Simulation summary

With ωB97M-V//ωB97X-D3(BJ), we obtain for the gas-phase ion-pair formation e⁻ + SiH3(nPr) → SiH3⁻ + nPr⁺ (rearranged) + e⁻ (remark: not checked against measurements) a thermodynamic threshold energy at 0 K of 9.28 eV.